First-principles data

DFT-LDA run on TiVSn2S8 (#164), (0001) biaxial strain, ε∥ = -3.6%, ε⊥ = 0 finished: density of states within about 0.4 eV of the Fermi level = 0.306 states/eV per atom, spin polarisation near the Fermi level = 39.58 %, largest spin moment on one atom = 0.990 μB
PBEsol+SOC run on Mn8Cr (I4/mmm) finished: net magnetic moment = 0.56 μB per atom
r2SCAN meta-GGA run on ordered Mg0.25Zn0.25Hg0.5Se0.25Te0.75 (#38) finished: formation energy = -0.54 eV per atom
DFT (PBEsol) run on SrCo2O3 (#65) finished: volume = 12.6 Å³ per atom